compound  case  method  remark  result
C2H5* → CH3CH* + H* on Co(0001)  -  optB88-vdW//rev-vdW-DF2  the same calculation in rev-vdW-DF2 missed its lab check  activation barrier from the adsorbed reactant 0.45 eV
gas-phase dissociation SiH3(dmp)⁺ (rearranged) → SiH2(dmp)⁺ + H  dmp: 3-dimethylaminopropyl  ωB97M-V//ωB97X-D3(BJ)  not checked against measurements  dissociation energy at 0 K 0.25 eV